Calculated properties

## Ba1 In1 Pd1 Sn2, (100) film, slab thickness of about 10 Å, indexed in the ordered cell, In atoms nearest the surface replaced with Al
HSE12s+SOC results
electron work function: 3.66 eV

## C3 Hf4(10-11) surface (space group R-3m, #166), d_slab = 5.6 Å
PBEsol results
electron work function: 4.35 eV